Calculated properties

rankinite (Ca3O7Si2) was studied in r2SCAN meta-GGA, where its static relative permittivity equals 9.0. Within r2SCAN and r2SCAN+rVV10, orthorhombic ClErS [No. 59] is found to have a static relative permittivity of 10.1. Within r2SCAN meta-GGA, trigonal O2SeSm2 [No. 164] is found to have a static relative permittivity of 13.5. SrLaAl3O7 [Cmm2] was studied in r2SCAN meta-GGA, where its static relative permittivity equals 10.2. Within r2SCAN meta-GGA, orthorhombic Al2S4Sr [No. 70] is found to have a static relative permittivity of 7.9. Within r2SCAN+U and HSE06, monoclinic CrGaO3 [No. 15] is found to have a static relative permittivity of 9.2. Within r2SCAN meta-GGA, tetragonal CdP2Si [No. 122] is found to have a static relative permittivity of 12.1. columbite-type NiO6V2 was studied in r2SCAN+U and HSE06, where its static relative permittivity equals 24.3. Within r2SCAN meta-GGA, beta-O9P2Zr2 is found to have a static relative permittivity of 11.0. monoclinic O8P2V3 [No. 14] was studied in r2SCAN+U and HSE06, where its static relative permittivity equals 5.3. tetragonal ordered Cd0.5Zn0.5Te [No. 122] was studied in r2SCAN and r2SCAN+rVV10, where its static relative permittivity equals 10.5. Within r2SCAN and r2SCAN+rVV10, orthorhombic ordered La2Se0.5S2.5 [No. 71] is found to have a static relative permittivity of 17.8. Within r2SCAN meta-GGA, trigonal Al2La6S14Si [No. 143] is found to have a static relative permittivity of 16.3. Within r2SCAN meta-GGA, RbBO2 [R-3c] is found to have a static relative permittivity of 5.7. Within r2SCAN and r2SCAN+rVV10, orthorhombic Ag3S2Se2Ta [No. 35] is found to have a static relative permittivity of 5.2. Within r2SCAN meta-GGA, monoclinic BaBi2Mo4O16 [No. 15] is found to have a static relative permittivity of 25.6. Within r2SCAN and r2SCAN+rVV10, rhombohedral COS [No. 160] is found to have a static relative permittivity of 2.7. rhombohedral FeNi2O6Ta [No. 146] was studied in r2SCAN+U and HSE06, where its static relative permittivity equals 18.8. Within r2SCAN meta-GGA, cubic Al5Bi3O12 [No. 230] is found to have a static relative permittivity of 35.1. Within r2SCAN meta-GGA, tetragonal AlBiPd2Zr2 [No. 122] is found to have a static relative permittivity of 24.6. Within r2SCAN meta-GGA, chalcopyrite In0.5Ga0.5P is found to have a static relative permittivity of 12.2. rhombohedral ErNaSe2 [No. 166] was studied in r2SCAN meta-GGA, where its static relative permittivity equals 13.0. Within r2SCAN meta-GGA, monoclinic ordered Mg0.5Zn0.5GeO3 [No. 15] is found to have a static relative permittivity of 9.5. sodalite-type Al6Ca4O12Te was studied in r2SCAN meta-GGA, where its static relative permittivity equals 8.5.